Simulation summary

| crystal | case | method | remark | E<sub>t</sub> − E<sub>v</sub> (+4/+3), a-InGaZnO<sub>4</sub> [eV] | trap depth below the conduction band of amorphous InGaZnO<sub>4</sub>, +4/+3 transition [eV] | E<sub>t</sub> − E<sub>v</sub> (+4/+3), a-SiO<sub>2</sub> [eV] | trap depth below the conduction band of amorphous SiO<sub>2</sub>, +4/+3 transition [eV] |
|---|---|---|---|---|---|---|---|
| N on O's site near the interface of amorphous SiO2 on amorphous InGaZnO4 | 3.0 Å into the amorphous InGaZnO4 from interface 1, at a site bonded to 1 Ga + 1 In + 2 Zn | HSE06 | one site in one model; one charge is only metastable; the glass itself may hold the carrier; includes a wider rearrangement of the stack; not converged with the cell's size; an unsure charge correction; its depth differs with its charge; this method missed its lab check | 2.63 | -0.01 | 3.00 | 4.47 |